DFT results

clean Pt(111), ordered monolayer of the thiol C6H6S (R-SH → RS* + ½ H2, R = phenyl), 5 molecules per nm², 2 per cell by rev-vdW-DF2 (remark: this kind of calculation missed its lab check; such changes were mostly too negative) => coating-induced work function change -2.47 eV
clean Mo(110), ordered monolayer of the thiol C8H18S (R-SH → RS* + ½ H2, R = octyl), 4.09 molecules per nm², 2 per cell by r²SCAN+rVV10 on rev-vdW-DF2 geometries (remark: this kind of calculation missed its lab check; such changes were mostly too negative) => coating-induced work function change -2.03 eV
pristine Cu2O(111), ordered monolayer of the phosphonic acid C12H24F3O3P (R-PO(OH)2 → RPO3H* + H*, R = 12,12,12-trifluorododecyl, H* on a surface anion), 2.15 molecules per nm², 2 per cell by rev-vdW-DF2 (remark: this kind of calculation missed its lab check; such changes were mostly too negative; a non-stoichiometric surface may be more stable; a proton has passed between the heads, so the equation gives their average form; includes a rearrangement of the surface) => surface-dipole contribution to the work function change on coating (vacuum-level step, no band bending) -0.21 eV
bare Cu(111), ordered monolayer of the carboxylic acid C7HF5O2 (R-COOH → RCOO* + ½ H2, R = pentafluorophenyl), 3.04 molecules per nm², 1 per cell by optB88-vdW on rev-vdW-DF2 geometries (remark: this kind of calculation missed its lab check; such changes were mostly too negative; noisy by about 0.05 eV) => coating-induced work function change 0.10 eV
clean Co(0001), ordered monolayer of the thiol C11H24OS (R-SH → RS* + ½ H2, R = 11-hydroxyundecyl), 5.44 molecules per nm², 2 per cell by BEEF-vdW on rev-vdW-DF2 geometries (remark: this kind of calculation missed its lab check; such changes were mostly too negative) => coating-induced work function change -1.74 eV
bare monoclinic WO3(001), ordered monolayer of the amine C8H19N (R-NH2 → RNH2*, R = octyl), 1.84 molecules per nm², 1 per cell by rev-vdW-DF2 (remark: this kind of calculation missed its lab check; such changes were mostly too negative) => surface-dipole contribution to the work function change on coating (vacuum-level step, no band bending) -1.27 eV
clean Ag(111), ordered monolayer of the carboxylic acid C5H10O2 (R-COOH → RCOO* + ½ H2, R = butyl), 4.63 molecules per nm², 1 per cell by optB88-vdW on rev-vdW-DF2 geometries (remark: this kind of calculation missed its lab check; such changes were mostly too negative; noisy by about 0.05 eV) => coating-induced work function change -0.48 eV
bare α-Al2O3(0001), ordered monolayer of the carboxylic acid C3H6O2 (R-COOH → RCOO* + H*, R = ethyl, H* on a surface anion), 3.41 molecules per nm², 2 per cell by BEEF-vdW on rev-vdW-DF2 geometries (remark: this kind of calculation missed its lab check; such changes were mostly too negative; a surface atom has sunk, which raises the work function, and another form may be as low) => surface-dipole contribution to the work function change on coating (vacuum-level step, no band bending) 0.47 eV
bare Au(111), ordered monolayer of the carboxylic acid C19H38O2 (R-COOH → RCOO* + ½ H2, R = octadecyl), 3.92 molecules per nm², 2 per cell by r²SCAN+rVV10 on rev-vdW-DF2 geometries (remark: this kind of calculation missed its lab check; such changes were mostly too negative; without the herringbone reconstruction) => coating-induced work function change -0.63 eV
bare monoclinic HfO2(-111), ordered monolayer of the phosphonic acid C6H6F9O3P (R-PO(OH)2 → RPO3H* + H*, R = 1H,1H,2H,2H-perfluorohexyl, H* on a surface anion), 3.44 molecules per nm², 3 per cell by r²SCAN+rVV10 on rev-vdW-DF2 geometries (remark: this kind of calculation missed its lab check; such changes were mostly too negative) => surface-dipole contribution to the work function change on coating (vacuum-level step, no band bending) 0.12 eV
bare W(110), ordered monolayer of the phosphonic acid C18H39O3P (R-PO(OH)2 → RPO3* + H2, R = octadecyl), 4.04 molecules per nm², 2 per cell by BEEF-vdW on rev-vdW-DF2 geometries (remark: this kind of calculation missed its lab check; such changes were mostly too negative) => coating-induced work function change -1.58 eV
bare Ru(0001), ordered monolayer of the carboxylic acid C11H5F17O2 (R-COOH → RCOO* + ½ H2, R = 1H,1H,2H,2H-perfluorodecyl), 2.65 molecules per nm², 1 per cell by r²SCAN+rVV10 on rev-vdW-DF2 geometries (remark: this kind of calculation missed its lab check; such changes were mostly too negative) => coating-induced work function change -0.58 eV
(-111) face of bare monoclinic ZrO2, ordered monolayer of the thiol C4H10S (R-SH → RS* + H*, R = butyl, H* on a surface anion), 4.51 molecules per nm², 2 per cell by BEEF-vdW on rev-vdW-DF2 geometries (remark: this kind of calculation missed its lab check; such changes were mostly too negative; protons moved, so the layer isn't quite the equation's product) => surface-dipole contribution to the work function change on coating (vacuum-level step, no band bending) -0.72 eV
TiO2 (anatase, (101) surface, no adsorbates), ordered monolayer of the alcohol C12H26O (R-OH → RO* + H*, R = dodecyl, H* on a surface anion), 5.17 molecules per nm², 2 per cell by BEEF-vdW on rev-vdW-DF2 geometries (remark: this kind of calculation missed its lab check; such changes were mostly too negative; protons moved, so the layer isn't quite the equation's product) => surface-dipole contribution to the work function change on coating (vacuum-level step, no band bending) -1.76 eV
clean Ta(110), ordered monolayer of the phosphonic acid C6H7O3P (R-PO(OH)2 → RPO3H* + ½ H2, R = phenyl), 5.21 molecules per nm², 2 per cell by optB88-vdW on rev-vdW-DF2 geometries (remark: this kind of calculation missed its lab check; such changes were mostly too negative; noisy by about 0.05 eV; a proton has passed between the heads, so the equation gives their average form) => coating-induced work function change -2.85 eV
bare TiN(100), ordered monolayer of the thiol C11H24OS (R-SH → RS* + ½ H2, R = 11-hydroxyundecyl), 4.48 molecules per nm², 2 per cell by rev-vdW-DF2 (remark: this kind of calculation missed its lab check; such changes were mostly too negative) => coating-induced work function change 0.87 eV
α-cristobalite SiO2(101) slab with a single-silanol surface coverage of 4.9 per nm², ordered monolayer of the silanetriol C2H8O3Si (O-H* + R-Si(OH)3 → O-Si(OH)2R* + H2O, R = ethyl), 2.45 molecules per nm², 1 per cell by rev-vdW-DF2 (remark: this kind of calculation missed its lab check; such changes were mostly too negative; the silanes aren't cross-linked) => surface-dipole contribution to the work function change on coating (vacuum-level step, no band bending) 0.00 eV